DFT results

cleavage of chlorine from surface-bound SiH3Cl, with SiH3 and Cl both staying adsorbed, on C54-TiSi2(111) terminated by silicon / harmonic transition-state theory on RPBE//rev-vdW-DF2 / log₁₀(k_−1/s⁻¹), reverse step, per site with θ = 1 for each reacting adsorbate, T = 300 °C: 7.2 / log10 of the reaction probability per gas-surface collision at 300 °C: -9.5
elementary step CH3CH2OH* → CH3CHOH* + H* on CO-covered Rh(111) with 9.9 preadsorbed CO per nm², A = 1.01 nm² / harmonic transition-state theory on rev-vdW-DF2 (remark: this method missed its lab check on clean surfaces' barriers; includes a transfer of charge that depends on the cell, and is probably overstated; the barrier may be too high, as the path starts above the reactants' lowest state; the barrier may be too low, as DFT didn't follow the whole path) / log₁₀(k_−1/s⁻¹), reverse step, per site with θ = 1 for each reacting adsorbate, T = 300 °C: 6.7
step in which adsorbed N2H4 and adsorbed F react to give adsorbed NH2NH and adsorbed HF on Ir(111) / harmonic transition-state theory on rev-vdW-DF2 (remark: this method missed its lab check on barriers) / log₁₀(k_−1/s⁻¹), reverse step, per site with θ = 1 for each reacting adsorbate, T = 300 °C: 9.1
ZnF2* → ZnF* + F* on W(110) / harmonic transition-state theory on r2SCAN+rVV10//rev-vdW-DF2 (remark: the same calculation in rev-vdW-DF2 missed its lab check on barriers; no saddle, as the path falls straight to the products) / log₁₀(k_−1/s⁻¹), reverse step, per site with θ = 1 for each reacting adsorbate, T = 300 °C: 10.1 / log10 of the reaction probability per gas-surface collision at 300 °C: 0.0
decomposition of adsorbed Mo(CO)(NO) to adsorbed Mo(NO) and adsorbed CO on the Mo(110) surface / harmonic transition-state theory on optB88-vdW//rev-vdW-DF2 (remark: the same calculation in rev-vdW-DF2 missed its lab check on barriers; a ligand is bound by another atom than usual) / log₁₀(k_−1/s⁻¹), reverse step, per site with θ = 1 for each reacting adsorbate, T = 300 °C: 7.0
the reaction SiI* + H* → HI* + Si* on Si-terminated tetragonal MoSi2(112) / harmonic transition-state theory on optB88-vdW//rev-vdW-DF2 (remark: the same calculation in rev-vdW-DF2 missed its lab check on barriers; only an estimate, as no saddle converged) / log₁₀(k_−1/s⁻¹), reverse step, per site with θ = 1 for each reacting adsorbate, T = 300 °C: 11.7
reaction Ru(tmm)(CO)2* → Ru(tmm)(CO)* + CO* on Al-terminated RuAl(100), tmm: trimethylenemethane / harmonic transition-state theory on optB88-vdW//rev-vdW-DF2 (remark: the same calculation in rev-vdW-DF2 missed its lab check on barriers; the barrier may be far too high, as the path may not begin at the reactant's lowest pose) / log₁₀(k_−1/s⁻¹), reverse step, per site with θ = 1 for each reacting adsorbate, T = 300 °C: 9.9
reaction Ni(tmeda)(CH3)Cl* → Ni(tmeda)Cl* + CH3* on Al/Ni-terminated NiAl(110), tmeda: tetramethylethylenediamine / harmonic transition-state theory on rev-vdW-DF2 (remark: this method missed its lab check on barriers; the saddle has no imaginary mode on a rigid slab) / log₁₀(k_−1/s⁻¹), reverse step, per site with θ = 1 for each reacting adsorbate, T = 300 °C: 6.8
the reaction Rh(CH3CH(CH2)CH3)F5* → Rh(CH3C(CH2)CH3)F5* + H* on Al/Rh-terminated RhAl(110) / harmonic transition-state theory on rev-vdW-DF2 (remark: this method missed its lab check on barriers; only an estimate, as no saddle converged; a reactant or product has no intact minimum) / log₁₀(k_−1/s⁻¹), reverse step, per site with θ = 1 for each reacting adsorbate, T = 300 °C: 3.4
dissociation step Mo(NH3)(CO)2(ad) → Mo(CO)2(ad) + NH3(ad) on β-Mo2N(001) with mixed Mo/N termination / harmonic transition-state theory on rev-vdW-DF2 (remark: this method missed its lab check on barriers; the surface itself rearranges; the program warned about an electronic state) / log₁₀(k_−1/s⁻¹), reverse step, per site with θ = 1 for each reacting adsorbate, T = 300 °C: 3.1
Me-amd* + SiI* formation from SiIN(C(CH3)(NCH3))(CH3)* on (100)-oriented, Co/Si-terminated CoSi, Me-amd: N,N'-dimethylacetamidinate / harmonic transition-state theory on optB88-vdW//rev-vdW-DF2 (remark: the same calculation in rev-vdW-DF2 missed its lab check on barriers; close to its periodic image, so may depend on the cell's size) / log₁₀(k_−1/s⁻¹), reverse step, per site with θ = 1 for each reacting adsorbate, T = 300 °C: 6.7
reaction Ti(CH3CH(CH3)O)2* + H* → Ti(CH3CH(CH3)O)* + CH3CH(CH3)OH* on Al-terminated γ-TiAl(110) / harmonic transition-state theory on RPBE//rev-vdW-DF2 (remark: the saddle is only one stage's, and another may be higher; DFT didn't follow the whole path) / log₁₀(k_−1/s⁻¹), reverse step, per site with θ = 1 for each reacting adsorbate, T = 300 °C: 9.7